First-principles data

Formula & Method & Remark & Valence band offset Ev(film) − Ev(substrate) [eV] & Conduction band offset Ec(film) − Ec(substrate) [eV] \\
\hline
Ca2Sn(001)/AlN(11-20) junction, lattice match 2 & r2SCAN+rVV10 with HSE06 band edges & - & 3.54 & -1.72 \\
Fm-3m SrTe(100) on F-43m SiC(100) & r2SCAN+rVV10 with HSE06 band edges & - & -0.294 & -0.320 \\
SrO(100)/ZnTiO3(10-14) junction, lattice match 2 & r2SCAN+rVV10 with HSE06 band edges & - & 2.14 & 2.15 \\
AgCuS(010)/SrO2(001) junction & r2SCAN+rVV10 with HSE06 band edges & - & 0.374 & -3.20 \\
GaAs(111)B/RbErS2(0001) junction & r2SCAN+rVV10 with HSE06 band edges & 4f levels left out & 2.04 & 0.187 \\
R-3m LaSb5O12(10-14) on Pn-3m Cu2O(110) & r2SCAN+rVV10 with HSE06 band edges & - & -1.92 & 0.834 \\
P4/nmm SrHBr(001) on Pm-3m SrTiO3(100) & r2SCAN+rVV10 with HSE06 band edges & - & 0.228 & 1.67 \\
Aea2 Si2CN4(100) on P-4m2 InGaAs2(100) [zincblende (110)] & r2SCAN+rVV10 with HSE06 band edges & - & -1.49 & 3.72 \\
TeO2(110)/Sm2O2S(0001) junction & r2SCAN+rVV10 with HSE06 band edges & 4f levels left out & -0.665 & -0.473 \\
F-43m BeTe(111)B on R-3c Al2O3(0001) & r2SCAN+rVV10 with HSE06 band edges & - & 2.69 & -3.13 \\
CaGe2O5(010)/P(010) junction & r2SCAN+rVV10 with HSE06 band edges & - & -4.20 & 0.0778 \\
rhombohedral Ga2O3(0001)/GaSb(111)A junction & r2SCAN+rVV10 with HSE06 band edges & - & -4.16 & -0.139 \\